Simulation summary

CuMgCsSe2 in Cmme, orthorhombic was studied in DD-RSH-CAM, where its calculated band gap equals 4.39 eV.